Computed values

compound & symmetry & method & result \\
\hline
ZnNi3Fe2O8 & Cm & r²SCAN & energy above the convex hull of competing phases 29 meV atom⁻¹; DOS at E$_F$ 0.17 per eV per atom \\
Be$_3$Ti$_5$Ta$_2$N$_9$ & R3m, no. 160 & r²SCAN & energy above the convex hull of competing phases 32 meV atom⁻¹; DOS at E$_F$ 0.27 per eV per atom \\
LiIrH$_8$ & I$\bar{4}$, no. 82 & r2SCAN+D4 & energy above the convex hull of competing phases 43 meV atom⁻¹ \\
half-Heusler TiPtSn & - & r²SCAN & energy above the convex hull of competing phases -259 meV atom⁻¹ \\
BiGeTaO$_6$ & P$\bar{1}$, no. 2 & r2SCAN+rVV10 & energy above the convex hull of competing phases 28 meV atom⁻¹ \\
Mn$_9$Be$_5$Si$_{13}$ & I4mm, no. 107 & r²SCAN & energy above the convex hull of competing phases 12 meV atom⁻¹ \\
MnZnSi$_2$As$_4$ & I$\bar{4}$, no. 82 & r²SCAN & energy above the convex hull of competing phases 34 meV atom⁻¹ \\
Tl$_2$ZnBr$_4$ & P4$_2$/mcm, no. 132 & r2SCAN+rVV10 & energy above the convex hull of competing phases 30 meV atom⁻¹ \\
Li$_9$Mg$_3$Ge$_4$ & Pmm2, no. 25 & PBE & energy above the convex hull of competing phases 23 meV atom⁻¹ \\
BaPb$_2$I$_6$ & R$\bar{3}$, no. 148 & vdW-DF-cx & energy above the convex hull of competing phases 38 meV atom⁻¹ \\
Cs$_3$Co$_2$Fe$_2$O$_8$ & P1, no. 1 & r2SCAN+U & energy above the convex hull of competing phases 47 meV atom⁻¹ \\
Rb$_5$TlO$_4$ & P$\bar{1}$, no. 2 & r²SCAN & energy above the convex hull of competing phases 10 meV atom⁻¹ \\